Calculated properties

NaAgN2O6 (space group R-3, no. 148); r²SCAN; volume 12 Å³/atom
LiCa2PSe (space group P4/mmm), -4.5% biaxial strain in the (001) plane, other dimensions held; r²SCAN (remark: without LO-TO splitting); highest zone-center phonon 709 cm-1
GaB2As3 (space group Imm2); HSE; calculated smallest direct gap 1.506 eV
NiP (space group Cmcm, no. 63); AM05 (remark: doubtful: the average over energy may be far from the value at the Fermi level itself, and can even change the other way); density of states within about 0.2 eV of the Fermi level 0.431 states/eV per atom